Zn₂SnO₄ (P₄₁₂₂) with 6.25% Mo substitution for Zn (1.5×10²¹ cm⁻³), periodic array of neutral dopants, site beside 6 O, at the undoped r2SCAN lattice, no spin-orbit coupling | LAK on r²SCAN geometries (remark: not checked against measurements) | ΔE on doping, lowest split VBM level (majority spin): -0.444 eV | spectral weight of the lowest level of the split valence band edge (majority spin): 11 % | shift of the second-lowest majority-spin VBM-derived level upon doping: -0.090 eV | majority-spin spectral weight carried by the second-lowest level arising from the splitting of the valence band maximum (VBM): 42 % | majority-spin shift on doping of the third-lowest sublevel of the split valence band edge: 0.013 eV | third-lowest split VB-edge level spectral weight, majority spin: 29 %
Si₃Ge (P-4m2) doped with nitrogen to 3.8×10²⁰ cm⁻³ (1.04% of the silicon sites), ordered alloy, periodic array of neutral dopants, site beside 4 Si, at the undoped r2SCAN lattice, site symmetry m, no spin-orbit coupling | TASK on r²SCAN geometries (remark: not checked against measurements; another form is close in energy, and other methods may prefer it) | ΔE on doping, lowest split VBM level (majority spin): -0.044 eV | spectral weight of the lowest level of the split valence band edge (majority spin): 56 % | shift of the second-lowest majority-spin VBM-derived level upon doping: 0.040 eV | majority-spin spectral weight carried by the second-lowest level arising from the splitting of the valence band maximum (VBM): 38 %
bulk SiGe (F-43m) in which 3.12% of the germanium sites are occupied by cadmium (impurity density 7.3×10²⁰ cm⁻³), ordered alloy, periodic array of neutral dopants, at the undoped r2SCAN lattice, no spin-orbit coupling | r2SCAN meta-GGA (remark: not checked against measurements) | doping-induced shift of the lowest sublevel of the split valence band edge: -0.551 eV | lowest-sublevel spectral weight of the split valence band edge E_v: 26 % | change in energy with doping of the next-to-lowest level arising from valence band edge splitting: 0.348 eV | SW of the 2nd-lowest VBM sublevel: 72 %
InP (F-43m) with Sn on 1.56% of the P sites (3.1×10²⁰ cm⁻³), periodic array of neutral dopants, at the undoped r2SCAN+rVV10 lattice, no spin-orbit coupling | TASK on r²SCAN geometries (remark: not checked against measurements; its carriers are neither clearly free nor bound; the valence band edge is ill-defined) | ΔE on doping, lowest split VBM level (majority spin): -0.186 eV | spectral weight of the lowest level of the split valence band edge (majority spin): 45 % | shift of the second-lowest majority-spin VBM-derived level upon doping: 0.234 eV | majority-spin spectral weight carried by the second-lowest level arising from the splitting of the valence band maximum (VBM): 54 %
2H-MoTe2 (P63/mmc) with N on 1% of the Te sites (2.6×10²⁰ cm⁻³), bulk layered crystal, periodic array of neutral dopants, at the undoped r2SCAN+rVV10 lattice, no spin-orbit coupling | TASK on r²SCAN+rVV10 geometries (remark: not checked against measurements; its carriers are neither clearly free nor bound; the valence band edge is ill-defined) | energy shift on doping of the lowest component of the split valence band maximum in the minority-spin channel: -0.111 eV | spectral weight of the lowest VBM-derived level (minority spin): 57 % | doping-induced shift of the second-lowest level of the split valence band edge (minority spin): 0.320 eV | spectral weight of the 2nd-lowest sublevel of the split VB edge for minority spin: 35 %
bulk BP (F-43m) in which Mg substitutes for 6.25% of the B (N_Mg = 2.7×10²¹ cm⁻³), periodic array of neutral dopants, at the undoped r2SCAN lattice, no spin-orbit coupling | LAK on r²SCAN geometries (remark: not checked against measurements; its carriers are neither clearly free nor bound; the valence band edge is ill-defined) | doping-induced shift of the lowest sublevel of the split valence band edge: -1.125 eV | lowest-sublevel spectral weight of the split valence band edge E_v: 26 % | change in energy with doping of the next-to-lowest level arising from valence band edge splitting: 0.572 eV | SW of the 2nd-lowest VBM sublevel: 68 %
In-doped Zn₂SnO₄ (P₄₁₂₂) with 3.12% of the Zn sites substituted (7.7×10²⁰ cm⁻³), periodic array of neutral dopants, site beside 6 O, at the undoped r2SCAN lattice, site symmetry 2, no spin-orbit coupling | r2SCAN meta-GGA (remark: not checked against measurements; another form is close in energy, and other methods may prefer it) | doping-induced shift of the lowest sublevel of the split valence band edge: -0.223 eV | lowest-sublevel spectral weight of the split valence band edge E_v: 8 % | change in energy with doping of the next-to-lowest level arising from valence band edge splitting: -0.006 eV | SW of the 2nd-lowest VBM sublevel: 88 %
bulk AlP (F-43m) in which Mg substitutes for 6.25% of the Al (N_Mg = 1.5×10²¹ cm⁻³), periodic array of neutral dopants, at the undoped r2SCAN lattice, no spin-orbit coupling | HSE06 on r²SCAN geometries (remark: not checked against measurements) | doping-induced shift of the lowest sublevel of the split valence band edge: -0.562 eV | lowest-sublevel spectral weight of the split valence band edge E_v: 8 % | change in energy with doping of the next-to-lowest level arising from valence band edge splitting: 0.130 eV | SW of the 2nd-lowest VBM sublevel: 91 %
phosphorus-doped 2H-MoSe₂ (P63/mmc) at a doping level of 5.0×10²⁰ atoms/cm³ (1.56% Se-site substitution), bulk layered crystal, periodic array of neutral dopants, at the undoped r2SCAN+rVV10 lattice, no spin-orbit coupling | r²SCAN on r²SCAN+rVV10 geometries (remark: not checked against measurements) | energy shift on doping of the lowest component of the split valence band maximum in the minority-spin channel: -0.496 eV | spectral weight of the lowest VBM-derived level (minority spin): 9 % | doping-induced shift of the second-lowest level of the split valence band edge (minority spin): 0.091 eV | spectral weight of the 2nd-lowest sublevel of the split VB edge for minority spin: 90 %
MgZnO₂ in space group Pmc2₁ doped to 2.6×10²¹ cm⁻³ with H on the O sublattice (6.25% of sites), ordered alloy, periodic array of neutral dopants, site beside 2 Mg and 2 Zn, at the undoped r2SCAN lattice, site symmetry m, no spin-orbit coupling | TASK on r²SCAN geometries (remark: not checked against measurements; another form is close in energy, and other methods may prefer it) | doping-induced shift of the lowest sublevel of the split valence band edge: -0.529 eV | lowest-sublevel spectral weight of the split valence band edge E_v: 8 % | change in energy with doping of the next-to-lowest level arising from valence band edge splitting: -0.105 eV | SW of the 2nd-lowest VBM sublevel: 72 % | change on doping of the energy of the third-lowest level split off the valence band edge: 5.540 eV | spectral weight of the third-lowest level into which the valence band edge splits: 7 %
2H-MoS2 (P63/mmc) with C on 2.08% of the S sites (7.7×10²⁰ cm⁻³), bulk layered crystal, periodic array of neutral dopants, at the undoped r2SCAN+rVV10 lattice, no spin-orbit coupling | HSE06 on r²SCAN+rVV10 geometries (remark: not checked against measurements) | doping-induced shift of the lowest sublevel of the split valence band edge: -0.175 eV | lowest-sublevel spectral weight of the split valence band edge E_v: 80 % | change in energy with doping of the next-to-lowest level arising from valence band edge splitting: 0.880 eV | SW of the 2nd-lowest VBM sublevel: 16 %
Si (Fd-3m) with Be on 1.56% of the Si sites (7.7×10²⁰ cm⁻³), periodic array of neutral dopants, at the undoped r2SCAN lattice, no spin-orbit coupling | LAK on r²SCAN geometries (remark: not checked against measurements) | doping-induced shift of the lowest sublevel of the split valence band edge: -0.639 eV | lowest-sublevel spectral weight of the split valence band edge E_v: 10 % | change in energy with doping of the next-to-lowest level arising from valence band edge splitting: 0.227 eV | SW of the 2nd-lowest VBM sublevel: 89 %
bulk SiGe (F-43m) in which 3.12% of the germanium sites are occupied by manganese (impurity density 7.3×10²⁰ cm⁻³), ordered alloy, periodic array of neutral dopants, at the undoped r2SCAN lattice, no spin-orbit coupling | HSE06 on r²SCAN geometries (remark: not checked against measurements; the valence band edge is ill-defined) | ΔE on doping, lowest split VBM level (majority spin): -0.410 eV | spectral weight of the lowest level of the split valence band edge (majority spin): 47 % | shift of the second-lowest majority-spin VBM-derived level upon doping: 0.716 eV | majority-spin spectral weight carried by the second-lowest level arising from the splitting of the valence band maximum (VBM): 50 %
hexagonal SiC (4H, P6₃mc) with 1.3×10²¹ V atoms/cm³ occupying 2.78% of the C positions, periodic array of neutral dopants, site beside 4 Si (hexagonal), at the undoped r2SCAN lattice, site symmetry m, no spin-orbit coupling | HSE06 on r²SCAN geometries (remark: not checked against measurements; another form is close in energy, and other methods may prefer it) | ΔE on doping, lowest split VBM level (majority spin): -0.161 eV | spectral weight of the lowest level of the split valence band edge (majority spin): 40 % | shift of the second-lowest majority-spin VBM-derived level upon doping: -0.114 eV | majority-spin spectral weight carried by the second-lowest level arising from the splitting of the valence band maximum (VBM): 41 %
cubic SrTiO3 (Pm-3m) with Sb on 3.7% of the Ti sites (6.2×10²⁰ cm⁻³), periodic array of neutral dopants, at the undoped r2SCAN lattice, no spin-orbit coupling | TASK on r²SCAN geometries (remark: not checked against measurements; forms that distort the whole host were lower) | doping-induced shift of the lowest sublevel of the split valence band edge: -0.166 eV | lowest-sublevel spectral weight of the split valence band edge E_v: 15 % | change in energy with doping of the next-to-lowest level arising from valence band edge splitting: -0.029 eV | SW of the 2nd-lowest VBM sublevel: 84 %
heavily S-doped 4H-SiC (P6_3mc) with 2.78% substitution on the Si sublattice (1.3×10²¹ cm⁻³), periodic array of neutral dopants, site beside 4 C (hexagonal), at the undoped r2SCAN lattice, site symmetry m, no spin-orbit coupling | TASK on r²SCAN geometries (remark: not checked against measurements; another form is close in energy, and other methods may prefer it) | doping-induced shift of the lowest sublevel of the split valence band edge: -0.410 eV | lowest-sublevel spectral weight of the split valence band edge E_v: 10 % | change in energy with doping of the next-to-lowest level arising from valence band edge splitting: -0.037 eV | SW of the 2nd-lowest VBM sublevel: 48 % | change on doping of the energy of the third-lowest level split off the valence band edge: 0.215 eV | spectral weight of the third-lowest level into which the valence band edge splits: 31 %